Simulation summary

r²SCAN run on PtRuFeNb (Pmmm) finished: compression modulus = 237 GPa
r²SCAN+rVV10 run on C9H4OF4 (P1) finished: compression modulus = 15 GPa